First-principles data

At the RPBE//r2SCAN+rVV10 level, the removal of one surface atom as Ni(g) on NiAl(110) slab, initially bare, with N surface coverage of 13.0 atoms per square nanometre (surface area of 0.92 nm² per cell) (remark: not checked against measurements; a rebuilt layer, which a real surface needn't reach; an upper bound) shows an E_removal (easiest site found, any ligands from the surface) of 4.19 eV.
According to RPBE//r2SCAN+rVV10, the removal of one surface atom as SiO(g) on slab of Si0.5Ge0.5(100)-(2×1) with each dimer atom's dangling bond saturated by one Cl and a further 1.6 O atoms adsorbed per nm² (surface area of 1.23 nm² per cell) (remark: not checked against measurements; a rebuilt layer, which a real surface needn't reach; an upper bound; one random arrangement of the alloy) has an E_removal (easiest site found, any ligands from the surface) of 3.47 eV.
At the rev-vdW-DF2//r2SCAN+rVV10 level, the removal of one surface atom as Rh(g) on H-covered Rh(111) at a coverage of 1.3 H atoms/nm², starting from the clean surface (surface area of 0.75 nm² per cell) (remark: not checked against measurements; an upper bound; its electronic state is in doubt; r2SCAN+rVV10's magnetism here may be an artefact) shows an E_removal (easiest site found, any ligands from the surface) of 7.40 eV.
According to RPBE//r2SCAN+rVV10, the removal of one surface atom as MoOF4(g) on Mo(110), with half a layer of O in threefold hollows (2×1), after adsorbing 10.7 F per nm² (1.12 nm² cell) (remark: not checked against measurements; a rebuilt layer, which a real surface needn't reach; an upper bound) has an E_removal (easiest site found, any ligands from the surface) of 0.23 eV.